When Gd3Si5 on AlGaAs2(001) is calculated with DFT-r2SCAN, the interface energy per unit area is -0.14 J m⁻².
When PtCoO2 on GaN(0001) is calculated with DFT-r2SCAN, the interface energy per unit area is -0.99 J m⁻².
When a ScAg4/3C-SiC(110) stack is calculated with DFT-r2SCAN, the interface energy per unit area is 1.85 J m⁻².
When a Mg5Ga2/Si(110) stack is calculated with DFT-r2SCAN, the interface energy per unit area is 0.68 J m⁻².
We ran DFT-r2SCAN on a SrVO3/GaN(10-10) stack and found that its interface energy per unit area is 0.92 J m⁻².
When a ScAu/3C-SiC(100) stack is calculated with DFT-r2SCAN, the interface energy per unit area is 1.56 J m⁻².
When Nb2AlC on GaN(0001) is calculated with DFT-r2SCAN, the interface energy per unit area is -0.66 J m⁻².
When a Dy/CdS(10-10) stack is calculated with DFT-r2SCAN, the interface energy per unit area is -4.09 J m⁻².